{"formula": "intrinsic (111) stacking fault in compositionally disordered zinc-blende CdTe0.667Se0.333", "case": "local composition same as the bulk alloy (unsegregated)", "xc": "r2SCAN meta-GGA", "remark": "this method missed its lab check", "fault energy [mJ/m²]": 6.3}
{"formula": "AlAs", "sg": "F-43m", "case": "twin lamella three spacings thick on (111), both faces together", "xc": "r2SCAN meta-GGA", "remark": "not checked against measurements", "fault energy [mJ/m²]": 24.0, "fault energy before relaxation [mJ/m²]": 24.9}
{"formula": "GaAs", "sg": "F-43m", "case": "coherent twin boundary on (111), a rotation twin, under 3% compressive strain along the plane's normal, counting the work against that constant stress", "xc": "r2SCAN meta-GGA", "remark": "not checked against measurements", "fault energy [mJ/m²]": 34.8}
{"formula": "cubic intermetallic Cu3Au", "sg": "Pm-3m, no. 221", "case": "coherent twin interface on the (111) plane, εzz = −3% (z ∥ plane normal), enthalpy at the corresponding fixed σzz", "xc": "RPBE on r²SCAN geometries", "remark": "not checked against measurements", "fault energy [mJ/m²]": 35.5}
{"formula": "CuZn", "sg": "Pm-3m", "case": "antiphase boundary on (110), with a shift of 1/2[1-11]", "xc": "RPBE on r²SCAN geometries", "remark": "the same calculation in r2SCAN missed its lab check", "fault energy [mJ/m²]": 78.4}
{"formula": "cubic SiC", "sg": "F-43m, no. 216", "case": "coherent twin interface on the (111) plane, rotational twin, free-hole concentration 10×10²⁰ cm⁻³", "xc": "PBEsol on r²SCAN geometries", "remark": "not checked against measurements", "fault energy [mJ/m²]": -16.3}
{"formula": "cubic intermetallic Cu3Pd", "sg": "Pm-3m, no. 221", "case": "(111) SISF, R = 1/3[-1-12]", "xc": "r2SCAN meta-GGA", "remark": "this method missed its lab check", "fault energy [mJ/m²]": -31.4}
{"formula": "cubic ZnSe (zinc selenide)", "sg": "F-43m, no. 216", "case": "(110) APB, after in-plane translation away from the ideal configuration, under 2% in-plane biaxial compression", "xc": "LDA on r²SCAN geometries", "remark": "not checked against measurements", "fault energy [mJ/m²]": 1899}
{"formula": "cubic intermetallic Ni3Ga", "sg": "Pm-3m, no. 221", "case": "complex stacking fault lying in the (111) plane, fault vector 1/6[11-2], slid laterally off the ideal configuration", "xc": "r2SCAN meta-GGA", "remark": "this method missed its lab check", "fault energy [mJ/m²]": 166}
{"formula": "Nb", "sg": "Im-3m", "case": "coherent twin boundary on (112), after sliding sideways from the ideal structure, under 2% tensile biaxial strain in the plane", "xc": "r2SCAN meta-GGA", "remark": "not checked against measurements", "fault energy [mJ/m²]": 229}
{"formula": "hexagonal CdS (cadmium sulfide)", "sg": "P6_3mc, no. 186", "case": "IDB* configuration of the (10-10) inversion domain boundary, εzz = −3% (z ∥ plane normal), enthalpy at the corresponding fixed σzz", "xc": "HSE06 on r²SCAN geometries", "remark": "not checked against measurements", "fault energy [mJ/m²]": 118}
{"formula": "ZnS", "sg": "F-43m", "case": "intrinsic stacking fault on (111), under 3% tensile strain along the plane's normal, counting the work against that constant stress", "xc": "HSE06 on r²SCAN geometries", "remark": "not checked against measurements", "fault energy [mJ/m²]": 2.1}
{"formula": "cubic Pd", "sg": "Fm-3m, no. 225", "case": "intrinsic stacking fault (ISF) on (111), 2% in-plane biaxial compression", "xc": "PBEsol on r²SCAN geometries", "remark": "not checked against measurements", "fault energy [mJ/m²]": 140}
{"formula": "cubic ZnTe (zinc telluride)", "sg": "F-43m, no. 216", "case": "coherent twin interface on the (111) plane, rotation twin", "xc": "PBEsol on r²SCAN geometries", "remark": "not checked against measurements", "fault energy [mJ/m²]": 10.4}
{"formula": "I2 stacking fault on (0001) in a random wurtzite Ga0.25Al0.75N alloy", "case": "local composition same as the bulk alloy (unsegregated)", "xc": "r2SCAN meta-GGA", "remark": "this method missed its lab check", "fault energy [mJ/m²]": 141}
{"formula": "cubic PbS (lead sulfide)", "sg": "Fm-3m, no. 225", "case": "coherent (111) twin boundary with anions at the boundary plane", "xc": "HSE06 on r²SCAN geometries", "remark": "not checked against measurements", "fault energy [mJ/m²]": 152}
{"formula": "WSi2", "sg": "I4/mmm", "case": "stacking fault on (110), with a shift of 1/4[1-11], under 2% tensile biaxial strain in the plane", "xc": "r2SCAN meta-GGA", "remark": "this method missed its lab check", "fault energy [mJ/m²]": 417}
{"formula": "hexagonal Ru", "sg": "P6_3/mmc, no. 194", "case": "I1 stacking fault on (0001), 3% out-of-plane tensile strain, with work against the resulting constant stress counted in the energy", "xc": "LDA on r²SCAN geometries", "remark": "not checked against measurements", "fault energy [mJ/m²]": 294}
{"formula": "TiAl", "sg": "P4/mmm", "case": "superlattice intrinsic stacking fault on (111), with a shift of 1/6[11-2], under 2% tensile biaxial strain in the plane", "xc": "RPBE on r²SCAN geometries", "remark": "the same calculation in r2SCAN missed its lab check", "fault energy [mJ/m²]": 151}
{"formula": "CdTe", "sg": "F-43m", "case": "intrinsic stacking fault on (111), under 3% tensile strain along the plane's normal, counting the work against that constant stress", "xc": "r2SCAN meta-GGA", "remark": "not checked against measurements", "fault energy [mJ/m²]": 6.4}
{"formula": "cubic Si", "sg": "Fd-3m, no. 227", "case": "coherent twin interface on the (111) plane, 2% in-plane biaxial compression", "xc": "PBEsol on r²SCAN geometries", "remark": "not checked against measurements", "fault energy [mJ/m²]": -6.0}
{"formula": "intrinsic stacking fault lying in the (111) plane of random substitutional fcc Ag0.75Pd0.25", "case": "local composition same as the bulk alloy (unsegregated)", "xc": "PBEsol on r²SCAN geometries", "remark": "the same calculation in r2SCAN missed its lab check", "fault energy [mJ/m²]": 43.4}
{"formula": "hexagonal InP (indium phosphide)", "sg": "P6_3mc, no. 186", "case": "I1 stacking fault on (0001)", "xc": "r2SCAN meta-GGA", "remark": "not checked against measurements", "fault energy [mJ/m²]": -11.2, "fault energy before relaxation [mJ/m²]": -11.0}
{"formula": "InSb", "sg": "F-43m", "case": "shifted antiphase boundary on (110), after sliding sideways from the ideal structure", "xc": "PBEsol on r²SCAN geometries", "remark": "not checked against measurements", "fault energy [mJ/m²]": 391}